WSi₂ (tungsten disilicide) [I4/mmm], Si lattice sites left vacant at random, 12.2 per 100 lattice sites, or 18% of the Si sites / DFT-PBEsol (remark: a cell changed shape, which a film might not allow) / typical spacing from one tungsten atom to the closest other tungsten atom 3.05 Å / typical interatomic distance from tungsten to the closest silicon atom 2.53 Å / typical spacing from one silicon atom to the closest other silicon atom 2.54 Å